Simulation summary

Within HSE06 on r2SCAN geometries, an H atom (of a hydroxyl; nearest O at 0.976 and 1.99 Å; its O has Zn at 2.07 Å (which has 4 O), Zn at 2.09 Å (4 O), Zn at 2.20 Å (4 O)) at interstitial H (charge -1; as a hydroxyl; nearest metals Zn at 2.5 Å, Zn at 2.6 Å, Zn at 2.6 Å, In at 2.7 Å and In at 2.7 Å) in amorphous In-Zn oxide (In:Zn = 1:2) (remark: such values missed their lab check, which had only other elements; a learned potential made the glass; it may ionize in a larger cell; metals trap two of the electrons, and in HSE06 such forms are almost never as stable as charge +1; includes a lasting rearrangement of the glass) is found to have a ²H C_Q of 0.268 MHz and a quadrupole asymmetry parameter η of 0.01.
Within r2SCAN meta-GGA, an H atom (of a hydroxyl; nearest O at 0.992 and 1.67 Å; its O has Ga at 1.88 Å (which has 4 O), In at 2.23 Å (6 O)) at interstitial H (charge +1; as a hydroxyl; nearest metals Ga at 2.5 Å, Ga at 2.5 Å, In at 2.8 Å, In at 2.8 Å and Ga at 3.2 Å) in InGaZnO4 in the amorphous phase (remark: such values missed their lab check, which had only other elements; a learned potential made the glass; includes a lasting rearrangement of the glass) is found to have a ²H C_Q of 0.208 MHz and a quadrupole asymmetry parameter η of 0.09.
Within LAK on r2SCAN geometries, an H atom (neighbours In at 1.80 Å (which has 4 O); nearest O at 2.40 and 2.69 Å; H at 1.46 Å) at two interstitial H from a split H2 (charge 0; as one H on metal and a hydroxyl; the metals nearest to either H are In at 1.8 Å, Zn at 2.3 Å, In at 2.6 Å, In at 2.8 Å and In at 3.2 Å) in amorphous In-Zn-O with In:Zn = 5:1 (remark: such values missed their lab check, which had only other elements; a learned potential made the glass) is found to have a ²H C_Q of 0.045 MHz and a quadrupole asymmetry parameter η of 0.39.
Within HSE06 on r2SCAN geometries, an H atom (neighbours Ga at 1.55 Å (which has 3 O), In at 2.19 Å (3 O); nearest O at 2.56 and 2.67 Å; H at 2.19 Å) at an O vacancy holding two H (charge 0; as two H on metals; the missing O was bonded to 1 In and 2 Ga; nearest metals In at 1.9 Å, Ga at 2.0 Å, Ga at 2.5 Å, Ga at 3.2 Å and Ga at 3.6 Å) in amorphous In-Ga-Zn oxide (In:Ga:Zn = 2:3:1) (remark: such values missed their lab check, which had only other elements; a learned potential made the glass; includes a lasting rearrangement of the glass) is found to have a ²H C_Q of 0.084 MHz and a quadrupole asymmetry parameter η of 0.16.
Within r2SCAN meta-GGA, an H atom (of a hydroxyl; nearest O at 0.979 and 1.89 Å; its O has In at 2.19 Å (which has 6 O), In at 2.34 Å (6 O), In at 2.49 Å (6 O)) at interstitial H (charge +1; as a hydroxyl; nearest metals In at 2.5 Å, In at 2.7 Å, In at 2.7 Å, In at 2.8 Å and In at 2.9 Å) in amorphous In-Ga-O with In:Ga = 2:1 (remark: such values missed their lab check, which had only other elements; a learned potential made the glass) is found to have a ²H C_Q of 0.251 MHz and a quadrupole asymmetry parameter η of 0.05.
An H atom (of a hydroxyl; nearest O at 0.981 and 1.87 Å; its O has Zn at 2.00 Å (which has 4 O), Zn at 2.05 Å (4 O), Zn at 2.34 Å (5 O)) at interstitial H (charge +1; as a hydroxyl; nearest metals Zn at 2.3 Å, Zn at 2.4 Å, Ga at 2.6 Å, Zn at 2.7 Å and Zn at 3.1 Å) in amorphous Ga-Zn-O with Ga:Zn = 1:2 was studied in HSE06 on r2SCAN geometries (remark: such values missed their lab check, which had only other elements; a learned potential made the glass; includes a lasting rearrangement of the glass), where its ²H C_Q equals 0.248 MHz and its quadrupole asymmetry parameter η equals 0.03.
An H atom (of a hydroxyl; nearest O at 0.970 and 2.14 Å; its O has Zn at 1.98 Å (which has 4 O), Ga at 2.04 Å (5 O)) at interstitial H (charge -1; as a hydroxyl; nearest metals Zn at 2.4 Å, Zn at 2.4 Å, Zn at 2.5 Å, Ga at 2.6 Å and Zn at 2.8 Å) in amorphous Ga-Zn-O with Ga:Zn = 1:5 was studied in HSE06 on r2SCAN geometries (remark: such values missed their lab check, which had only other elements; a learned potential made the glass; metals trap two of the electrons, and in HSE06 such forms are almost never as stable as charge +1), where its ²H C_Q equals 0.284 MHz and its quadrupole asymmetry parameter η equals 0.04.
Within r2SCAN meta-GGA, an H atom (neighbours Ga at 1.62 Å (which has 3 O), Zn at 1.90 Å (4 O); nearest O at 2.62 and 2.65 Å) at an O vacancy holding two H (charge +2; as one H on metal and a hydroxyl; the missing O was bonded to 2 Ga and 1 Zn; nearest metals Ga at 1.7 Å, Zn at 2.1 Å, Ga at 2.9 Å, Ga at 3.1 Å and Zn at 3.3 Å) in amorphous mixed oxide of indium, gallium and zinc in the atomic proportions 1:2:1 (remark: such values missed their lab check, which had only other elements; a learned potential made the glass; includes a lasting rearrangement of the glass) is found to have a ²H C_Q of 0.076 MHz and a quadrupole asymmetry parameter η of 0.11.
Within LAK on r2SCAN geometries, an H atom (neighbours Ga at 1.54 Å (which has 3 O); nearest O at 2.48 and 2.61 Å) at interstitial H (charge -1; as H on metal; nearest metals Ga at 1.5 Å, Ga at 2.5 Å, Ga at 2.8 Å, Ga at 3.0 Å and Ga at 3.2 Å) in Ga2O3 in the amorphous phase (remark: such values missed their lab check, which had only other elements; a learned potential made the glass; usually not the lowest form at this charge; includes a lasting rearrangement of the glass) is found to have a ²H C_Q of 0.086 MHz and a quadrupole asymmetry parameter η of 0.10.
Within r2SCAN meta-GGA, an H atom (neighbours Zn at 1.63 Å (which has 3 O), Zn at 1.68 Å (4 O); nearest O at 2.45 and 2.77 Å) at interstitial H (charge -1; as H on metal; nearest metals Zn at 1.6 Å, Zn at 1.7 Å, Zn at 2.8 Å, Zn at 3.1 Å and Zn at 3.2 Å) in amorphous In-Zn-O with In:Zn = 1:3 (remark: such values missed their lab check, which had only other elements; a learned potential made the glass; usually not the lowest form at this charge; includes a lasting rearrangement of the glass) is found to have a ²H C_Q of 0.082 MHz and a quadrupole asymmetry parameter η of 0.19.
Within LAK on r2SCAN geometries, an H atom (neighbours In at 1.84 Å (which has 6 O), In at 2.15 Å (6 O), In at 2.30 Å (5 O); nearest O at 2.34 and 2.45 Å) at interstitial H (charge -1; as H on metal; nearest metals In at 1.8 Å, In at 2.1 Å, In at 2.3 Å, In at 2.8 Å and In at 3.5 Å) in amorphous In-Ga-O with In:Ga = 3:1 (remark: such values missed their lab check, which had only other elements; a learned potential made the glass; usually not the lowest form at this charge) is found to have a ²H C_Q of 0.038 MHz and a quadrupole asymmetry parameter η of 0.32.